Compound	Space group	Case	Method	Remark	Result
IrO$_{16}$Ru$_{7}$	Immm, No. 71	dilute Al dopant	r²SCAN	it replaces Ru	enthalpy of dissolution per solute atom at saturation 0.60 eV; relaxation volume ΔV$_{rel}$ -4.3 Å³ per solute atom
CGaNb$_{3}$	Cmcm, No. 63	dilute Cu dopant	r²SCAN	it replaces Ga	enthalpy of dissolution per solute atom at saturation 0.20 eV; relaxation volume ΔV$_{rel}$ -1.8 Å³ per solute atom
NiZnSb	F-43m	dilute Sc solute	r²SCAN	it replaces Zn	enthalpy of dissolution per solute atom at saturation 0.56 eV; relaxation volume ΔV$_{rel}$ 7.1 Å³ per solute atom
AgCu$_{3}$	P4/mmm, No. 123	dilute Ca dopant	r²SCAN	it replaces Ag	enthalpy of dissolution per solute atom at saturation 1.18 eV; relaxation volume ΔV$_{rel}$ 8.7 Å³ per solute atom
Cu$_{2}$GeTe$_{3}$	Imm2, No. 44	dilute P dopant	r2SCAN+rVV10	it replaces Te	enthalpy of dissolution per solute atom at saturation 0.09 eV; relaxation volume ΔV$_{rel}$ -21.6 Å³ per solute atom
ZrCuGe2	P4/nmm	dilute B solute on Ge's site	r²SCAN	-	enthalpy of dissolution per solute atom at saturation 2.04 eV; relaxation volume ΔV$_{rel}$ -7.9 Å³ per solute atom
CoGaZr	P$\bar{6}$2m, No. 189	dilute Bi dopant	r²SCAN	it replaces Ga	enthalpy of dissolution per solute atom at saturation 0.78 eV; relaxation volume ΔV$_{rel}$ 10.6 Å³ per solute atom
S$_{2}$Ta$_{3}$	Aem2, No. 39	dilute Cu dopant	r²SCAN	it replaces S	enthalpy of dissolution per solute atom at saturation 1.50 eV; relaxation volume ΔV$_{rel}$ -5.0 Å³ per solute atom
Pt5InP	P4/mmm	dilute Mn solute	r²SCAN	it replaces In	enthalpy of dissolution per solute atom at saturation -0.06 eV; relaxation volume ΔV$_{rel}$ -4.2 Å³ per solute atom; solute magnetic moment 4.3 Bohr magnetons
In$_{5}$La$_{9}$Ru$_{4}$	I4/mmm, No. 139	dilute Mn dopant	r²SCAN	it replaces In	enthalpy of dissolution per solute atom at saturation 0.73 eV; relaxation volume ΔV$_{rel}$ -3.8 Å³ per solute atom; solute magnetic moment 4.1 Bohr magnetons
FeNi$_{3}$	I4/mmm, No. 139	dilute S dopant	r²SCAN	it replaces Ni	enthalpy of dissolution per solute atom at saturation 1.57 eV; relaxation volume ΔV$_{rel}$ 2.3 Å³ per solute atom
CoPW	Pnma, No. 62	dilute Zn dopant	r²SCAN	it replaces W	enthalpy of dissolution per solute atom at saturation 0.75 eV; relaxation volume ΔV$_{rel}$ -0.2 Å³ per solute atom
Si$_{2}$Zr	Cmcm, No. 63	dilute La dopant	r²SCAN	it replaces Zr	enthalpy of dissolution per solute atom at saturation 1.96 eV; relaxation volume ΔV$_{rel}$ 16.8 Å³ per solute atom
A15 GeMo$_{3}$	Pm$\bar{3}$n, No. 223	dilute Ga dopant	r²SCAN	it replaces Ge	enthalpy of dissolution per solute atom at saturation -0.01 eV; relaxation volume ΔV$_{rel}$ 0.1 Å³ per solute atom
MoP	P$\bar{6}$m2, No. 187	dilute La dopant	r²SCAN	it replaces Mo	enthalpy of dissolution per solute atom at saturation 4.94 eV; relaxation volume ΔV$_{rel}$ 20.0 Å³ per solute atom
ZrSiSe	P4/nmm	dilute Ca solute	r²SCAN	it replaces Zr	enthalpy of dissolution per solute atom at saturation 2.01 eV; relaxation volume ΔV$_{rel}$ 7.6 Å³ per solute atom